DFT results

compound	space group	case	method	remark	result
zinc-blende BP	F-43m, cubic	rhodium incorporated on the boron sublattice, Δμ_i = 0 for all elements, relative to the elemental phases	r²SCAN with HSE06 band edges	not checked against measurements	formation energy with Fermi level in mid gap 2.97 eV; most stable charge with Fermi level in mid gap 1 e
Zn4SeS3	P-43m	Ni on Zn's site, an ordered alloy, with the pure elements as reservoirs	r²SCAN with HSE06 band edges	not checked against measurements	formation energy with Fermi level in mid gap 1.42 eV; most stable charge with Fermi level in mid gap 0.00 e
luzonite AlAs4Ga3	P-43m, cubic	barium incorporated on the gallium sublattice, ordered structure, atoms exchanged with the bulk elements	r²SCAN with HSE06 band edges	not converged with the cell's size; not checked against measurements	formation energy with Fermi level in mid gap 1.48 eV; most stable charge with Fermi level in mid gap -1 e
3R-MoS2	R3m, rhombohedral	bromine incorporated on the sulfur sublattice, 3a site, 3-fold coordinated by Mo, average neighbour distance 2.40 Å, with elemental reservoirs	hybrid DFT (HSE06)	not checked against measurements	formation energy with Fermi level in mid gap 1.58 eV; most stable charge with Fermi level in mid gap 1 e; formation energy with Fermi level at valence band top (charge +1) 0.93 eV; formation energy with Fermi level at valence band top (charge 0) 1.80 eV; formation energy with Fermi level at valence band top (charge -1) 3.06 eV